- Sn substituting for Al at the Σ3 (111)[1-10] symmetric tilt grain boundary in CsCl-type RhAl, most stable site, one solute atom per 0.61 nm²: r2SCAN meta-GGA r<sub>min</sub>(Sn–Al) measured from the solute 2.49 angstrom, r<sub>min</sub>(Sn–Rh) measured from the solute 2.61 angstrom, V<sub>Vor</sub>(Sn solute) 15.0 Å^3